First-principles data

The Sc-Mn pair (ScGa–MnGa) in GaN (gallium nitride) (charge -1, spin 5/2, about Cs symmetry, nucleus: Ga with 4 N at 1.90 to 1.96 Å, 3.19 Å from the atom with the most spin, mean of 2 alike) was studied in hybrid DFT (HSE06) (remark: the isotropic part lacks core polarization), where its isotropic ⁶⁹Ga hyperfine coupling a equals 8.83 MHz and its axial ⁶⁹Ga hyperfine coupling b (A∥ = a + 2b) equals 0.57 MHz.
Pd on Ga's site in β-Ga2O3 (space group C2/m) (charge -1, spin 1, on the Ga site with 6 O at a mean 2.00 Å, about Cs symmetry, nucleus: Ga with 6 O at 1.89 to 2.09 Å, 3.06 Å from the atom with the most spin, mean of 2 alike) was studied in hybrid DFT (HSE06) (remark: the isotropic part lacks core polarization), where its isotropic ⁶⁹Ga hyperfine coupling a equals -11.2 MHz and its axial ⁶⁹Ga hyperfine coupling b (A∥ = a + 2b) equals -0.33 MHz.